Simulation summary

Formula; Symmetry; System; Theory; Greatest distance moved by any host atom [Å]
MgGeN2; R-3m, no. 166; neutral interstitial H, periodic cell with 28 atoms; DFT (PBEsol); 0.280
thortveitite-type In2Ge2O7; C2/m, no. 12; neutral interstitial Ge, periodic cell with 33 atoms; DFT (PBE); 0.812
NaLiTaNbO6; C2, no. 5; neutral interstitial Na, periodic cell with 30 atoms; DFT (PBE); 0.189
SrHfSb2Te2; Pmm2, no. 25; neutral interstitial Hf, biaxial ε_∥ = -0.75%, (100) plane in the ordered lattice's basis, cell size 24 atoms; DFT (PBEsol); 0.604
In4P3As; R-3m, no. 166; neutral interstitial O, periodic cell with 32 atoms; DFT (PBEsol); 0.852
ScCu3In2O6; C2/m, no. 12; neutral interstitial H, periodic cell with 36 atoms; DFT (PBEsol); 0.191
CuHfTiSb3; Pmm2, no. 25; neutral interstitial H, periodic cell with 24 atoms; DFT (PBEsol); 0.081
wurtzite HgS; P63mc; neutral Ar interstitial, 36-atom cell; DFT (PBEsol); 0.280